First-principles data

We ran r2SCAN on ZnAl3 (#221) and found that its spin polarization of the current (negative for minority spin) is 0.00 %, its lowest plasma frequency ωp along any direction is 12.17 eV, its highest Drude plasma frequency along any direction is 12.17 eV, its ρλ figure of merit is 5.5 10⁻¹⁶ Ω m², its product of bulk resistivity and mean free path along the most favourable axis is 5.5 10⁻¹⁶ Ω m² and its ρ × λ (worst-case axis) is 5.5 10⁻¹⁶ Ω m².
We ran r2SCAN on Zr4ZnSi (#124) and found that its spin polarization of the current (negative for minority spin) is 0.00 %, its lowest plasma frequency ωp along any direction is 2.88 eV, its highest Drude plasma frequency along any direction is 3.89 eV, its ρλ figure of merit is 14.4 10⁻¹⁶ Ω m², its product of bulk resistivity and mean free path along the most favourable axis is 10.9 10⁻¹⁶ Ω m² and its ρ × λ (worst-case axis) is 17.2 10⁻¹⁶ Ω m².